Computed values

crystal	symmetry	method	remark	result
Na3DyEr2S6	C2/m	DFT-HSE06	4f levels left out	calculated smallest direct band-gap energy Eg,dir 3.64 eV
C₁₄H₁₈N₄O₄S₂	P-1	r2SCAN+rVV10	-	second-order elastic constant C11 21.9 GPa; second-order elastic constant C12 10.2 GPa; second-order elastic constant C13 10.6 GPa; second-order elastic constant C22 25.6 GPa; second-order elastic constant C23 9.4 GPa; second-order elastic constant C33 19.2 GPa
La₈CuAg₂	C2/m	DFT-r2SCAN	-	ρλ along the worst axis 29.3 ×10⁻¹⁶ Ω m²
AgMgAlCl₆	P-31c	DFT-r2SCAN	-	energy separation between the two highest valence bands 0.00 eV